Simulation summary

We ran HSE06 on substitutional tungsten (W_Ga) near the interface in an amorphous HfO₂-on-InGaZnO₄ stack, both layers amorphous (distance from interface 1 into the amorphous InGaZnO₄: 6.1 Å) (remark: one site in one model; shallow levels aren't counted; includes a wider rearrangement of the stack) and found that its charge state stable throughout the band gap of amorphous InGaZnO₄ is 3 e.